Calculated properties

According to mTASK, Co6Ir6WMoTa2 [Imm2] (remark: doubtful: the cells may be in different spin or electronic states, so their differences needn't come from the stated change) has a mean density of states in a window of roughly ±0.4 eV centred on EF of 0.655 states/eV per atom.